{"compound": "bromellite (beryllium oxide)", "system": "uniaxial strain ε = -1.2% along [1-100]", "lab value": "unstrained BeO (bromellite, P63mc): band gap 10.2 eV", "method": "r2SCAN+rVV10", "computed Eg^dir [eV]": 8.563}
{"compound": "BiN2F5", "space_group": "Immm", "system": "(100) in-plane biaxial strain of +1.5%", "method": "evGW0@r2SCAN", "computed Eg^dir [eV]": 7.406}